Task: estimate the HSE06+D3(BJ) result for Hf$_{2}$Se$_{3}$S (P$\bar{3}$m1) (remark: doubtful: it includes the strain energy of another functional's geometry).
Answer: ΔE$_{mix}$ vs. P$\bar{3}$m1 HfS$_{2}$ and P$\bar{3}$m1 HfSe$_{2}$ 3.702 meV per atom